Crystal; Space group; Case; Theory; Remark; Formation energy per atom [eV/atom]
GeLuScTiO6; R3; -; optB88-vdW; -; -3.18
CuZnSn; Fmmm; -; PBE; -; 0.04
BiSbSeTe₂; Pm, No. 6; two-dimensional crystal, 1 monolayer; LDA; doubtful: it includes the strain energy of another functional's geometry; -0.13
BiSbSe₂Te; -; two-dimensional crystal; WC; doubtful: it includes the strain energy of another functional's geometry; -0.24
Ni₂AlBi; Pmn2₁, No. 31; -; LDA; -; -0.23
TiPtSe₃Te; -; two-dimensional crystal; r2SCAN; doubtful: it includes the strain energy of another functional's geometry; -0.75
Co₃Ag; Pm3̄m, No. 221; -; r2SCAN; doubtful: it includes the strain energy of another functional's geometry; 0.30
Mo₃CrN₄; P3̄m1, No. 164; -; SevenNet-l3i5 (machine-learned potential); -; -0.46
TaMoCN; P6̄m2, No. 187; -; r2SCAN; -; -0.42
InAl₃O₆; R3, No. 146; -; PBE; -; -2.57
Al₂SbAs; P4̄m2, No. 115; -; SCAN; -; -0.38
Mg6SiSn2; Immm; -; PBE; doubtful: it includes the strain energy of another functional's geometry; -0.17